DFT results

Pd6Ag2Sn (space group C2/m), 119Sn Mössbauer spectrum; r2SCAN meta-GGA; isomer shift against CaSnO3 or SnO2 (Sn) 1.53 mm/s; quadrupole splitting (Sn) 0.08 mm/s; field gradient Vzz (Sn) -0.90 ×10²¹ V/m²; field gradient's asymmetry (Sn) 0.40
La2Ni3ZnP4 (space group P-4m2); r2SCAN meta-GGA; resistivity times mean free path along worst axis 28.4 ×10⁻¹⁶ Ω m²